Simulation summary

* SiO2 (amorphous, 4.1 surface OH per nm²), Si atom (in C3H7ClSi; bonded to C and Cl, and to 2 O of the surface) of the adsorbed product of the step O-H* + O-Si(nPr)Cl2* → (O)2Si(nPr)Cl* + HCl (earlier: Si(nPr)Cl3 binds at O-H and loses Cl as HCl), coverage 0.69 per nm²: PBEsol ΔSCF on r2SCAN+rVV10 geometries (remark: not checked against measurements; one small patch, and a learned potential made the glass; the surface is metastable, as it has a lower form; the product may have lower forms) core-level Si 2p3/2 binding-energy shift (relative to Si bonded to C and 3 Cl in gaseous Si(nPr)Cl3) -0.44 eV